DFT results

t-phase HfO2 (P42/nmc) with 3.12% Mg (cation-site basis) and 1.56% compensating O vacancies (O-site basis), clamped to the polar phase's (111) plane at 0% biaxial strain, in its own lowest orientation, one quasi-random Hf31MgO63 cell
functional: r2SCAN+rVV10
remark: not checked against measurements; the tetragonal cell is distorted, and is tetragonal only on average
shortest lattice parameter of the pseudocubic cell: 5.047 Å
pseudocubic lattice parameter bpc, with apc ≤ bpc ≤ cpc: 5.088 Å
longest edge of the pseudocubic cell: 5.154 Å

the aqueous cleavage of the Si-Si bond of Si(SiH3)(SnH3)(OH)-SiH3 (a cluster model of SiGeSn) by water, 3 further explicit waters, in pure water, direct path with no adduct
functional: ωB97M-V/SMD//B3LYP-D4
remark: this method missed its lab check
Gibbs energy change ΔG for forming the prereaction complex from the separated reactants at 25 °C: 13.9 kJ mol⁻¹
Gibbs energy change ΔG at 25 °C on going from the separate reactants to the first transition state (in which Si–O forms, Si–Si breaks and H is transferred): 115.9 kJ mol⁻¹
Gibbs energy with respect to the infinitely separated reactants of the intermediate with the bond cleaved and a new group attached to the centre at 25 °C: 97.1 kJ mol⁻¹
Gibbs free energy change from the isolated reactants to the second transition state (involving 2 H transfers) at 25 °C: 112.5 kJ mol⁻¹
ΔGPC relative to isolated reactants (T = 25 °C): -75.0 kJ mol⁻¹

coherent Hf/TiN(100) film-substrate system, with Hf strained to the bare substrate
functional: r2SCAN+rVV10
remark: this method missed its lab check on wetting
energy change per atom on transferring metal from its unstrained bulk to monolayer 1 (negative when it wets): 0.18 eV
formation energy per atom of monolayer 2 relative to the unstrained bulk metal: 0.01 eV
formation energy per atom of monolayer 3 relative to the unstrained bulk metal: 0.13 eV
change in surface energy on adding the first monolayer, relative to the bulk metal: 0.33 J m-2
adsorption energy per atom of the first monolayer, free-atom reference (positive = exothermic): 6.50 eV

α-AlF3(11-20), reaction Al* + CO(g) → Al(CO)* at a top Al atom (originally bonded to 5 F), 1.39 nm² cell
functional: HSE06-D3(BJ)//r2SCAN+rVV10
remark: not checked against measurements
reaction energy of the ligand's uptake: -0.77 eV

reaction of IrH(CO)4 vapor with 4 equiv of H2O gas yielding solid iridium, 4 equiv of CO2 gas and 9/2 equiv of H2 gas
functional: ωB97M(2) with measured sublimation enthalpies
remark: the same calculation in ωB97M-V missed its lab check
ΔH_rxn(298 K): 0.51 eV

Al2O3 on In0.5Ga0.5As(110), As atom (bonded to 2 Ga at 2.46 Å and 1 In at 2.67 Å; 2.5 Å from the defect's centre; 0.5 Å into the In0.5Ga0.5As from the interface) at a Ga dangling bond (backed by three As) (charge +1; 1.3 Å into the In0.5Ga0.5As from the interface) in a stack
functional: r2SCAN ΔSCF on HSE06 geometries
remark: atoms' shifts narrowly missed their lab check; one small model of the interface; the alloy is an ordered stand-in
ΔEB(As 3d) relative to the same atom in the defect-free system: 0.54 eV

clean Si0.25Ge0.75(001)-(2×1) surface, reaction BH3(g) → BH2* + H* (dissociative adsorption) at the two atoms of one dimer (bare Si and bare Si), 2.51 nm² cell
functional: r2SCAN+rVV10
remark: one random arrangement of the alloy
interatomic distance of the newly created B-Si bond in the reaction product: 1.94 Å
interatomic distance of the newly created H-Si bond in the reaction product: 1.50 Å

reaction Ru(C6H6)(chd)(g) + 24 N2O(g) → Ru(s) + 12 CO2(g) + 7 H2(g) + 24 N2(g), chd: 1,3-cyclohexadiene
functional: RPBE//rev-vdW-DF2
remark: this method missed its lab check, putting depositions too far uphill
electronic reaction energy ΔEr: -57.24 eV
Gibbs free energy of reaction at 200 °C and 1 bar partial pressure of each gas: -71.66 eV
Gibbs free energy of reaction at 300 °C and 1 bar partial pressure of each gas: -74.20 eV
Gibbs free energy of reaction at 400 °C and 1 bar partial pressure of each gas: -76.79 eV

hcp Ca in P63/mmc
functional: PBEsol + Boltzmann transport
a-axis phonon-limited resistivity at 673 K: 19.8 μΩ cm
ρph along the c axis at 673 K: 17.0 μΩ cm
direction-averaged phonon-limited resistivity at 673 K: 18.8 μΩ cm

Sr-Pt-In compound SrPtIn4 in Cmcm, r2SCAN structure, axes a < c < b
functional: r2SCAN+SOC
ballistic-limit conductance per cross-sectional area, current crossing the (001) plane: 0.363 ×10¹⁵ S/m²
ballistic-limit conductance per cross-sectional area, current crossing the (100) plane: 0.471 ×10¹⁵ S/m²
ballistic-limit conductance per cross-sectional area, current crossing the (010) plane: 0.312 ×10¹⁵ S/m²
ballistic-limit conductance per cross-sectional area, current crossing the (110) plane: 0.461 ×10¹⁵ S/m²
ballistic-limit conductance per cross-sectional area, current crossing the (101) plane: 0.446 ×10¹⁵ S/m²
ballistic-limit conductance per cross-sectional area, current crossing the (011) plane: 0.371 ×10¹⁵ S/m²

pristine (-111) facet of m-ZrO2, O atom (bonded to H and C, and to Zr of the surface; donating an H bond to O) of intact adsorbed EtOH, coverage 0.75 per nm²
functional: r2SCAN ΔSCF on r2SCAN+rVV10 geometries
remark: its lab check passed, but had no case like this
O 1s core-level binding energy (CLBE, from the surface's pre-adsorption vacuum level, aligned to one measured peak): 537.70 eV
O 1s relative binding energy (substrate line set to zero): 2.55 eV
O 1s initial-state shift vs. the substrate line: 1.19 eV
final-state contribution to the O 1s core-level shift relative to the substrate peak: 1.36 eV

aqueous reaction HF + H16O2Si10 (SMILES O[Si]1(O)[SiH]2[SiH2][SiH]3[SiH2][SiH]([SiH2]2)[SiH2][SiH]1[SiH2]3) → H17FO2Si10 (SMILES O[Si](O)(F)[SiH]1[SiH2][SiH]2[SiH2][SiH2][SiH2][SiH]([SiH2]2)[SiH2]1), undissociated molecules at 1 mol/L in pure water, no explicit solvent
functional: DLPNO-CCSD(T)/CBS//B3LYP-D4 plus ωB97M-V/SMD solvation
remark: checked against only a few measurements; the continuum hydrates HF too weakly
free-energy change ΔG from reactants to products at 25 °C: -101.7 kJ mol⁻¹

NH2/NH-terminated amorphous Si3N4 (4.3 NH2/nm², 4.3 NH/nm²), reaction N-H* + GeCl4 → N-GeCl3* + HCl, 1.16 nm² cell
functional: r2SCAN+rVV10
remark: not checked against measurements; its edge-sharing tetrahedra may be unusually reactive; one patch of a glass that a learned potential made; the slab has a lower form
net reaction energy with reactants and products at infinite separation: -0.06 eV

an isolated pair of neutral Mn and Sr atoms, lowest electronic state found, head-on collision, by centre-of-mass energy
functional: scalar-relativistic r2SCAN
remark: not checked against measurements
closest-approach distance at 1 eV: 2.209 Å
closest-approach distance at 3 eV: 1.844 Å
closest-approach distance at 10 eV: 1.544 Å
closest-approach distance at 30 eV: 1.289 Å
closest-approach distance at 100 eV: 1.025 Å
closest-approach distance at 300 eV: 0.804 Å

one added water molecule (whole or as two hydroxyls) in amorphous Ga-Zn oxide (Ga:Zn = 1:5)
functional: DFT-r2SCAN
remark: a learned potential made the glass; not checked against measurements, and a related check on crystals missed
standard deviation over sites beside voids of the energy as two hydroxyls less that as the whole molecule: 0.48 eV

CH3C(CH2)CH2/Mo(110)
functional: rev-vdW-DF2
d(C_ads–Mo_surf), shortest: 2.17 Å
d(H_ads–Mo_surf), shortest: 2.08 Å
max. C-H bond length (adsorbate): 1.16 Å
longest C–C bond in the adsorbed species: 1.50 Å